{"compound": "BaAu4In6", "space_group": "P-6m2", "system": "Pb substituting for In (11-fold site), 1 in 18", "method": "vdW-DF2", "remark": "doubtful: it includes the strain energy of another functional's geometry", "substitution energy [eV]": 0.0}